{"formula": "TaWSe3S", "sg": "Pm", "xc": "r2SCAN+D3(BJ)", "smallest first-neighbour distance of tantalum [Å]": 2.435, "largest Ta–ligand distance in the first coordination shell [Å]": 2.573}